First-principles data

Task: estimate the EAM (force field) result for Ta2W4Ti (space group R-3m) (remark: without LO-TO splitting).
Answer: top zone-centre optical mode 263 cm^-1

Task: estimate the Stillinger-Weber (force field) result for CdHg2Zn2Se5 (space group I-4m2) (+2% equibiaxial strain in (001), other strain components zero) (remark: without LO-TO splitting).
Answer: top zone-centre optical mode 308 cm^-1